- MoO on C/Mo(110) at an C precoverage of 7.1 atoms/nm², A = 1.12 nm²: rev-vdW-DF2 (remark: the surface itself rearranges; the layer rearranges into a higher form than its reference, and a lower one may exist; the layer has a lower arrangement that the search missed; the search may have missed a lower arrangement of the layer; may include a further rebuilding of the surface) adsorbate net charge from Bader charge analysis 0.11 e, work-function difference between the surface with and without the adsorbate -0.62 eV, highest harmonic vibrational frequency of the adsorbate 535 1/cm
- TaCl5(ads) on a-SiO2, OH site density 4.1 /nm², undissociated, 0.69 molecules/nm²: r²SCAN+rVV10 (remark: one small patch, and a learned potential made the glass; the surface is metastable, as it has a lower form) Q_Bader(adsorbate), net -0.06 e, vacuum level shift upon adsorption 0.42 eV